When the (110) surface plane of tetragonal La3Ag2Zn in P4/mmm, no. 123 (thickness t = 5.3 Å) is calculated with vdW-DF2 (remark: doubtful: it includes the strain energy of another functional's geometry), the surface energy per unit area is 0.7 J/m^2.
When the (010) surface of LaCrSe3 in Pnma (7.9 Å film) is calculated with SOGGA (remark: doubtful: it includes the strain energy of another functional's geometry), the surface energy per unit area is 0.9 J/m^2.
We ran r²SCAN on the (110) surface plane of orthorhombic MgVO3 in Cmcm, no. 63 (thickness t = 14.0 Å) and found that its surface energy per unit area is 1.3 J/m^2.
We ran HSE on the (110) surface plane of tetragonal Hf3Si in I-4, no. 82 (thickness t = 7.6 Å) (remark: doubtful: it includes the strain energy of another functional's geometry) and found that its surface energy per unit area is 2.0 J/m^2.
When the (10-10) surface plane of hexagonal Ca3CuIn3Si2 in P-62m, no. 189 (thickness t = 6.2 Å) is calculated with HSE03 (remark: doubtful: it includes the strain energy of another functional's geometry), the surface energy per unit area is 1.0 J/m^2.
We ran GGA-PBEsol on the (10-10) surface plane of hexagonal Zr3IrGa5 in P-62m, no. 189 (thickness t = 17.2 Å) and found that its surface energy per unit area is 1.6 J/m^2.
When the (100) surface plane of monoclinic Cd3Zn3S4Se2 in C2, no. 5 (thickness t = 6.0 Å) is calculated with r²SCAN, the surface energy per unit area is 0.4 J/m^2.
We ran r²SCAN on the (11-20) surface plane of trigonal Cd2ZnSSe2 in P3m1, no. 156 (thickness t = 10.3 Å) and found that its surface energy per unit area is 0.4 J/m^2.